Computed values

B2 Ba1 O6 Si1 (space group P2<sub>1</sub>2<sub>1</sub>2<sub>1</sub>) was studied in r²SCAN, where its theoretical density equals 4.07 g/cc, its formation energy with respect to competing phases equals 65 meV atom⁻¹ and its atomization energy per atom equals 6.52 eV/atom.